Calculated properties

Compound & Space group & Case & measured & Method & Electron affinity [eV] \\
\hline
(001) calcium ferrite-type Al$_{2}$MgO$_{4}$ surface & Pnma, #62 & outermost layer O, subsurface O and Mg, from the bulk band edges & - & hybrid DFT (HSE06) & 1.3 \\
WO3 & P212121 & (010) surface, ending in half a plane of WO over O, from the bulk band edges & WO3 (P21/c): electron affinity 6.4 eV & DFT (r2SCAN) & 6.5 \\
(001) Eu$_{2}$GeB$_{2}$O$_{8}$ surface & Pbcn, #60 & outermost layer B, subsurface half a layer of Ge, 2 O and O, from the bulk band edges & - & DFT (r2SCAN) & 6.7 \\
Ag3Hf2F14 & P-1 & (110) surface, ending in F over Ag, from the bulk band edges & - & hybrid DFT (HSE06) & 6.4 \\
(001) tetragonal ScKRb$_{2}$F$_{6}$ surface & - & outermost layer half a layer of Rb, subsurface F, from the bulk band edges & - & hybrid DFT (HSE06) & -0.9 \\
(0001) SiP surface & R$\bar{3}$m, #166 & outermost layer P, subsurface Si, from the bulk band edges & - & r²SCAN+rVV10 & 4.4 \\
(010) In$_{4}$Ba$_{5}$Te$_{4}$S$_{7}$ surface & Imm2, #44 & outermost layer Te, subsurface In, from the bulk band edges & - & hybrid DFT (HSE06) & 3.7 \\
(100) cubic perovskite MnKF$_{3}$ surface & - & outermost layer MnF$_{2}$, subsurface KF, from the bulk band edges & - & hybrid DFT (HSE06) & 0.7 \\